Calculated properties

Pr2Zr2O5Se2 [I4/mmm] | DFT (r2SCAN) (remark: 4f levels left out) | calculated E_g (direct) 2.21 eV
Nb6HfCl18 [R-3, No. 148] | hybrid DFT (HSE06) | calculated E_g (direct) 1.55 eV | calculated energy gap including spin-orbit interaction 1.47 eV | calculated SOC-corrected minimum direct gap 1.51 eV